Within GGA-PBEsol, the band of the symmetric N-C stretch of CH3 bonded to N (mixed with the rock of CH3 bonded to N; 2 modes per cell) at the reacting site after the step O-H* + HfCp(NMe2)3 → O-Hf(C5H5)(NMe2)2* + HNMe2 on α-cristobalite SiO2(101) with a single-silanol density of 4.9 nm⁻² (in-plane cell area of 1.6 nm²) (remark: the product may have lower forms) is found to have a mean length of the stretching bonds of 1.457 Å.
The band of the Ge-Si stretch of SiH3 bonded to Ge (mixed with the motion of the slab's own bonds; one mode per cell) at the reacting site after the step SiH4(g) → SiH3* + H* (at neighbouring atoms of two dimers in one row (bare Si and bare Ge)) on bare Si(001)-2×1 (in-plane cell area of 2.4 nm²) was studied in r2SCAN+rVV10 (remark: the product may have lower forms), where its mean length of the stretching bonds equals 2.372 Å and its Cartesian force constant between the bond's two atoms (along the bond) equals 8.5 eV/Å².